## orthorhombic LiCoN [Pmn2_1, no. 31], under biaxial strain of +4.5% in the (010) plane, other dimensions fixed
r²SCAN results
spectral reflectance at 589 nm: 58.89 %
index of refraction at 589 nm: 2.889
optical extinction coefficient at a wavelength of 589 nm: 3.603
index of refraction at 193 nm: 1.497
optical extinction coefficient at a wavelength of 193 nm: 1.643